{"compound": "Ti3Zn", "space_group": "No. 221", "method": "r2SCAN", "root-mean-square Fermi velocity [10⁵ m/s]": 2.02, "plasma frequency along a [eV]": 2.49, "plasma frequency along b [eV]": 2.49, "plasma frequency along c [eV]": 2.49}
{"compound": "GaSn2Bi", "space_group": "No. 160", "method": "r2SCAN", "root-mean-square Fermi velocity [10⁵ m/s]": 4.93, "plasma frequency along a [eV]": 1.09, "plasma frequency along b [eV]": 1.09, "plasma frequency along c [eV]": 0.83}
{"compound": "Sr4Cd3Tl", "space_group": "I4/mmm", "method": "r2SCAN", "root-mean-square Fermi velocity [10⁵ m/s]": 5.94, "plasma frequency along a [eV]": 3.94, "plasma frequency along b [eV]": 3.94, "plasma frequency along c [eV]": 3.97}
{"compound": "LaYMg6", "space_group": "R-3m", "method": "r2SCAN", "root-mean-square Fermi velocity [10⁵ m/s]": 5.76, "plasma frequency along a [eV]": 3.86, "plasma frequency along b [eV]": 3.86, "plasma frequency along c [eV]": 4.05}
{"compound": "Y4SiSe3", "space_group": "No. 139", "method": "r2SCAN", "root-mean-square Fermi velocity [10⁵ m/s]": 7.11, "plasma frequency along a [eV]": 4.60, "plasma frequency along b [eV]": 4.60, "plasma frequency along c [eV]": 3.53}
{"compound": "Sc5Se4", "space_group": "I4/m", "method": "r2SCAN", "root-mean-square Fermi velocity [10⁵ m/s]": 2.23, "plasma frequency along a [eV]": 1.66, "plasma frequency along b [eV]": 1.66, "plasma frequency along c [eV]": 2.39}
{"compound": "Zr2As3Se", "space_group": "No. 99", "method": "r2SCAN", "root-mean-square Fermi velocity [10⁵ m/s]": 8.88, "plasma frequency along a [eV]": 5.80, "plasma frequency along b [eV]": 5.80, "plasma frequency along c [eV]": 1.24}
{"compound": "Nb5Se2", "space_group": "No. 139", "method": "r2SCAN", "root-mean-square Fermi velocity [10⁵ m/s]": 4.56, "plasma frequency along a [eV]": 4.72, "plasma frequency along b [eV]": 4.72, "plasma frequency along c [eV]": 2.17, "mean plasma frequency within the layers in r2SCAN [eV]": 4.72}
{"compound": "Ti5Re4Al", "space_group": "No. 123", "method": "r2SCAN", "root-mean-square Fermi velocity [10⁵ m/s]": 4.69, "plasma frequency along a [eV]": 5.50, "plasma frequency along b [eV]": 5.50, "plasma frequency along c [eV]": 2.98}
{"compound": "Zr4Ni3Rh", "space_group": "No. 25", "method": "r2SCAN", "root-mean-square Fermi velocity [10⁵ m/s]": 3.23, "plasma frequency along a [eV]": 3.53, "plasma frequency along b [eV]": 3.47, "plasma frequency along c [eV]": 3.04}
{"compound": "WC-type molybdenum phosphide", "method": "r2SCAN", "root-mean-square Fermi velocity [10⁵ m/s]": 6.73, "plasma frequency along a [eV]": 5.21, "plasma frequency along b [eV]": 5.21, "plasma frequency along c [eV]": 6.06}
{"compound": "W2C (ditungsten carbide)", "space_group": "No. 60", "method": "r2SCAN", "root-mean-square Fermi velocity [10⁵ m/s]": 5.04, "plasma frequency along a [eV]": 5.36, "plasma frequency along b [eV]": 4.27, "plasma frequency along c [eV]": 5.21}